Computed values

Within spin-polarised G0W0@HSE06 (with PBE+U's spin-orbit coupling added), Co3F8 (C2/m, #12) (start: HSE06) is found to have a band gap by G0W0 from HSE06 with spin-orbit coupling of 3.79 eV, a splitting of the conduction edge between the spins by G0W0 from HSE06 with spin-orbit coupling of 3.46 eV and a margin from the conduction edge up to the lowest empty d level by G0W0 from HSE06 with spin-orbit coupling of 0.00 eV.
Within spin-polarised G0W0@HSE06 (with PBEsol+U's spin-orbit coupling added), tetragonal copper(II) chromite (I41/amd, #141) (start: HSE06) is found to have a band gap by G0W0 from HSE06 with spin-orbit coupling of 2.69 eV, a splitting of the conduction edge between the spins by G0W0 from HSE06 with spin-orbit coupling of 1.40 eV and a margin from the conduction edge up to the lowest empty d level by G0W0 from HSE06 with spin-orbit coupling of 0.00 eV.